Calculated properties

At the LDA level, Mg3Li2As2Se [#123] shows a N(E) within ~0.2 eV of EF of 0.199 states/eV per atom.
According to GGA-PBE, AlGa2Sb3 [#156] (biaxially strained by -1.6% in the (0001) plane) has a perpendicular strain ε⊥ along the (0001) normal of 0.608 %.
At the GGA-PBEsol level, a 2D sheet of Sn2Ge2P2IBr shows a computed energy gap of 0.92 eV.
At the GGA-PBEsol level, AlYLa2O6 [#225] shows a formation energy from the elements of -3.31 eV/atom.